{"compound": "ordered Be5Hf0.5Zr0.5", "space_group": "P6/mmm", "method": "DFT (r2SCAN)", "DOS within ~0.4 eV of E_F [states/eV per atom]": 0.215, "Voigt–Reuss–Hill shear modulus [GPa]": 125.0, "Hill Young's modulus E_H [GPa]": 284.8, "c11 [GPa]": 266.7, "c12 [GPa]": 84.64, "c13 [GPa]": 48.39}
{"compound": "TiMoS2Te2", "space_group": "P-6m2", "method": "DFT (LDA)", "DOS within ~0.4 eV of E_F [states/eV per atom]": 0.600, "largest atomic spin magnetic moment [μ_B]": 0.000}